DFT results

Formula & Space group & System & Functional & Result \\
\hline
ThHfNb$_{2}$C$_{4}$ & P2/m, monoclinic & v$_\text{C}^{0}$ center, C-rich growth conditions & r2SCAN & formation enthalpy -0.06 eV \\
Lu4Ti3O12 & P-1 & - & r2SCAN & volume per atom 11.7 A^3/atom \\
HfMoO4 & Cmmm & - & r2SCAN & formation enthalpy -2.83 eV/atom \\
CdZn(CO$_{3}$)$_{2}$ & R$\bar{3}$, rhombohedral & - & r2SCAN & formation enthalpy -1.54 eV/atom \\